Crystal; Functional; Remark; Cl–V pair migration energy along [1-10] (Ag sites) [eV]; Cl–V pair migration energy along [33-2] (Ag sites) [eV]; Cl interstitial(cy) migration barrier along [1-10] [eV]; Cl interstitial(cy) migration barrier along [33-2] [eV]
Cl grain-boundary diffusion in the Σ = 11 (113)[1-10] symmetric tilt GB of FCC Ag; DFT (r2SCAN); this method missed its lab check; 0.62; 0.90; 0.35; 0.54